Calculated properties

monoclinic HfO2 [P2_1/c], Nb_Hf-N_O complex, charge -1, spin 1/2, on the O site with 4 Hf at a mean 2.20 Å, about C1 symmetry, nucleus: O with 3 Hf at 2.13 to 2.25 Å and 1 Nb at 2.17 Å, 2.17 Å from the atom with the most spin by HSE (remark: the sign means little, as η is near 1) → quadrupole coupling eQVzz/h of ¹⁷O -1.29 MHz, field-gradient asymmetry η 0.90
monoclinic ZrO2 [P21/c], Ir on Zr's site, charge +3, spin 2, about C1 symmetry, nucleus: O with 1 Ir at 1.92 Å and 2 Zr at 2.15 to 2.16 Å, 1.92 Å from the atom with the most spin by r2SCAN on HSE06 geometries → quadrupole coupling eQVzz/h of ¹⁷O -4.73 MHz, net spin on the atom (in its Voronoi cell) 0.153 electrons
α-Al2O3, V_Al-Zn_Al complex, charge -1, spin 3/2, about C1 symmetry, nucleus: O with 2 Al at 1.85 to 1.91 Å and 1 Zn at 2.14 Å, 3.12 Å from the atom with the most spin by r2SCAN on HSE06 geometries (remark: the ground state is unsure) → quadrupole coupling eQVzz/h of ¹⁷O -11.8 MHz, net spin on the atom (in its Voronoi cell) 0.682 electrons
ordered Hf0.5Zr0.5O2 [Pc], Mn_Hf, polar orthorhombic phase, Hf and Zr in alternate (001) planes, charge 0, spin 3/2, about C1 symmetry, nucleus: O with 1 Mn at 1.85 Å and 2 Zr at 2.06 to 2.23 Å, 1.85 Å from the atom with the most spin by r2SCAN on HSE06 geometries → quadrupole coupling eQVzz/h of ¹⁷O -4.97 MHz, net spin on the atom (in its Voronoi cell) 0.023 electrons